Formula; System; Functional; Remark; Decadic logarithm of the rate coefficient in s⁻¹ for reaction out of the adsorbed state at 250 °C
bare Ru(0001); "reaction HfCp(NMe2)3 → Hf(C5H5)(NMe2)2* + NMe2* (HfCp(NMe2)3 = (cyclopentadienyl)tris(dimethylamido)hafnium) at a full inhibitor layer of 3-hexyne (bound by hexyne → C6H9* + ½ H2; 3.2 per nm²), less one molecule per cell,, 1.57 nm² cell, gas at 10 Pa"; transition-state theory on rev-vdW-DF2//r2SCAN+rVV10; "not checked against measurements; with estimated vibrations"; -16.5